Computed values

We ran DFT-HSE06 on Ir4Rh2NiAl7 (C2/m) and found that its D(E) averaged from about 0.4 eV below to about 0.4 eV above EF is 0.244 states/eV per atom.
When Mn2Mo (P6_3/mmc) is calculated with DFT (LDA) (remark: doubtful: the average over energy may be far from the value at the Fermi level itself, and can even change the other way), the D(E) averaged from about 0.4 eV below to about 0.4 eV above EF is 1.249 states/eV per atom.